First-principles data

Q: What does optB88-vdW//rev-vdW-DF2 give for Ir(acac)3 on the Si-covered Ir(211) surface (Si coverage 2.2 nm⁻²) (1.82 nm² cell, acac: acetylacetonate) (remark: the same calculation in rev-vdW-DF2 missed its lab check on clean surfaces)?
A: The Ead (negative = bound) is -2.95 eV and the ΔΔE_ads vs. clean surface (positive = weaker binding) is 0.38 eV.